formula & space group & case & theory & surface energy [J/m²] \\
\hline
CN$_{2}$Nb$_{2}$Zr(010) slab & Immm, no. 71 & d$_{slab}$ = 9.0 Å & DFT (PBEsol) & 1.5 \\
CsI3 & Pnma & (001) surface, 10.1 Å film & DFT (PBEsol) & 0.1 \\